Q: What does optB88-vdW give for the point defect $\mathrm{In_{Al}}$ in MgAl$_2$Se$_4$ (magnesium aluminum selenide) (P$\bar{4}$2m) (1 in every 8 substituted) (remark: doubtful: it includes the strain energy of another functional's geometry)?
A: The ΔE$_{sub}$ is 1.10 eV.

Task: estimate the DFT-LDA result for a sheet of CdCl2 (R-3m) (1 layer).
Answer: energy of cleavage 0.22 J/m^2